{"formula": "Pd8AuAl2", "sg": "Immm", "xc": "r²SCAN", "mean atomic volume [A^3/atom]": 15.2}
{"formula": "RhPrGe", "sg": "Pnma, orthorhombic", "xc": "r²SCAN", "volume-normalised absorption cross-section of a small spherical particle in water over 400–700 nm [μm²/μm³]": 17, "volume-normalised absorption cross-section of a small spherical particle in water over 700–1350 nm [μm²/μm³]": 7.0}